Computed values

PBEsol+DMFT at 600 K with no U on the anions, paramagnetic, at long wavelengths gives MnO3Pb [#194] (double counting: following, bands: pbesol, kelvin: 600, wavelength: 633) a zero-frequency electronic refractive index n(0) within DMFT of 3.06.
r²SCAN+rVV10 gives GaMoTa2Zn [#65] a theoretical density of 12.54 g/cc, a signed distance to the hull of all other phases (positive above) of 132 meV per atom, an atomisation energy per atom of 5.57 eV/atom and a total density of states (TDOS) at E_F of 0.33 per eV per atom.